DFT results

compound & symmetry & method & result \\
\hline
Ba$_3$AlGe$_3$ & Imm2, No. 44 & DFT (r2SCAN) & V$_{zz}$(Al) -0.76 ×10²¹ V/m²; EFG asymmetry parameter η at the Al site 0.98; absolute value of the nuclear quadrupole coupling constant of aluminum 2.68 MHz; highest Al NQR frequency 0.712 MHz \\
Co$_2$InBr$_8$ & C2/m, No. 12 & r²SCAN+U+rVV10 & total magnetic moment per atom 0.00 μB/atom \\
PtAgAu$_4$ & Cmc2$_1$, No. 36 & DFT (r2SCAN) & calculated E$_{gap}$ 0.00 eV \\
Ba$_2$TiVS$_6$ & P$\bar{3}$m1, No. 164 & DFT (r2SCAN) & largest spin magnetic moment in an atom-centered sphere 0.67 μ_B \\
ordered BaIn$_{0.5}$Ga$_{0.5}$ & P4/mmm, No. 123 & DFT (r2SCAN) & Ba 5p electron count per atom (filled states) 5.9; band center ε_5p − E$_F$ of occupied Ba states -14.08 eV; In 5s electron count per atom (filled states) 1.7; band center ε_5s − E$_F$ of occupied In states -4.98 eV; In 5p electron count per atom (filled states) 2.6; band center ε_5p − E$_F$ of occupied In states -1.07 eV \\
C$_{10}$H$_8$O$_2$ & P$\bar{1}$, No. 2 & r²SCAN+rVV10 shifted to the HSE06 gap & long-wavelength refractive index 1.74; ion-clamped dielectric constant 3.03; refractive index n (λ = 589 nm) 1.77; optical anisotropy Δn in the long-wavelength limit 0.079; birefringence at 589 nm 0.086; V-number 41 \\
Sc2HfCo3 & P-3m1 & DFT (r2SCAN) & total DOS at the Fermi energy calculated with SOC 0.36 per eV per atom; SOC-corrected cohesive energy 5.02 eV atom⁻¹ \\
TlZrPS$_5$ & P$\bar{1}$, No. 2 & r²SCAN+rVV10 & elastic constant C$_{45}$ -3.2 GPa; elastic constant C$_{46}$ 1.5 GPa; elastic constant C$_{56}$ -1.2 GPa \\
PbCdIn2I6 & R3 & r²SCAN+rVV10 & V$_{zz}$(Pb) 2.17 ×10²¹ V/m²; EFG asymmetry parameter η at the Pb site 0.00; V$_{zz}$(Cd) 0.65 ×10²¹ V/m²; EFG asymmetry parameter η at the Cd site 0.00 \\
MgNiPtZn & I$\bar{4}$m2, No. 119 & DFT (r2SCAN) & NN Mg–Ni separation 2.63 Å; NN Mg–Pt separation 2.63 Å; NN Ni–Zn separation 2.63 Å \\
alpha-BiBO & - & r²SCAN + spin-orbit coupling & spin-splitting energy ΔE (VB) 44 meV; k-linear spin-splitting coefficient of the valence band 0.37 eV Å; spin-orbit-induced spin splitting in the conduction band 170 meV; conduction-band spin-splitting coefficient α 0.69 eV Å \\
Ti8C4O3N & R-3m & DFT (r2SCAN) & real dielectric function ε$_1$(633 nm) -4.2; imaginary part of the dielectric function at 633 nm 9.1 \\
phenakite-type dilithium molybdate & - & DFT (r2SCAN) & avg. Bader charge (Li) 0.90 e; avg. Bader charge (Mo) 2.73 e; avg. Bader charge (O) -1.14 e \\
FeAu$_2$InO$_6$ & C2/c, No. 15 & r²SCAN+U & splitting between the top valence band and the next same-spin band 0.00 eV \\
Na$_4$Mn$_3$TaS$_8$ & R$\bar{3}$m, No. 166 & DFT (r2SCAN) & V$_{zz}$(Mn) 0.99 ×10²¹ V/m²; EFG asymmetry parameter η at the Mn site 0.69; absolute value of the nuclear quadrupole coupling constant of manganese 7.87 MHz; highest Mn NQR frequency 2.19 MHz; V$_{zz}$(Ta) -0.38 ×10²¹ V/m²; EFG asymmetry parameter η at the Ta site 0.56 \\
(H$_3$O)I·2H$_2$O & Cc, No. 9 & hybrid DFT (HSE06) & calculated smallest direct gap 4.78 eV; calculated band-gap energy (incl. SOC) 4.52 eV; calculated SOC-corrected minimum direct gap 4.52 eV \\